Simulation summary

Hartree-Fock gives Cs2KInCl6 [R-3, No. 148] (remark: doubtful: the cell and its end members may not have kept one structure) a formation energy referenced to the R-3 phases of K3InCl6 and Cs3InCl6 of -22.56 meV atom⁻¹.